First-principles data

Formula, Case, Method, Remark, Core-level C 1s binding-energy shift (relative to C bonded to O and 3 C in gaseous tBuOH) [eV]
"SiO2(101) (α-cristobalite, single SiOH: 4.9 nm⁻²)", "C atom (in a molecule with no bond to the surface; bonded to O and 3 C) of intact adsorbed tBuOH, at a coverage of 0.61/nm²", HSE06 ΔSCF on r²SCAN+rVV10 geometries, not checked against measurements, 0.28